DFT results

Within HSE06, the Rh_{Ti} defect in rutile titanium dioxide (charge +2, spin 3/2, about C2 symmetry, nucleus: Ti with 6 O at 1.80 to 2.19 Å, 3.07 Å from the atom with the most spin, mean of 2 alike) (remark: hardly checked against measurements for such a metal; the ground state is unsure) is found to have a principal value of A(⁴⁷Ti) with the smallest magnitude of -1.42 MHz, a ⁴⁷Ti hyperfine matrix eigenvalue with the second-largest absolute value of -1.72 MHz, a ⁴⁷Ti principal hyperfine coupling constant (largest in magnitude) of -3.30 MHz and a core correction A1c to the isotropic ⁴⁷Ti HFCC of -0.18 MHz.